Computed values

cubic silicon carbide (#216), intrinsic SF on (111), 3% tensile strain normal to the plane, including the work done against the constant normal stress by LDA on r2SCAN geometries → electron potential energy discontinuity at the fault, positive if higher on the cation-face side 0.180 eV